Calculated properties

- exchange reaction TiBr4(g) + GeH4(g) → TiHBr3(g) + GeH3Br(g): ωB97X-D3(BJ) length of the reacting Ti–Br bond in the first reactant 2.30 angstrom, BO_Mayer(Ti–Br) of the reacting bond in reactant 1 1.24, Ti Hirshfeld charge (first reactant) 0.30 e, second reactant's reacting Ge–H bond length 1.53 angstrom, BO_Mayer(Ge–H) of the reacting bond in reactant 2 0.96, charge on the germanium centre in the second reactant by Hirshfeld partitioning 0.24 e